{"formula": "hexagonal GaAs", "sg": "#186", "case": "same cell size and shape as GaP", "xc": "LDA (VWN)", "calculated smallest valence-to-conduction band gap at the same k-point [eV]": 0.854, "expt.": "unstrained GaAs (zincblende, F-43m): band gap = 1.42 eV (298 K)"}
{"formula": "tetragonal ordered Si₀.₅Ge₀.₅", "sg": "#119", "xc": "r²SCAN", "Debye temperature ΘD from the average sound velocity [K]": 474.9}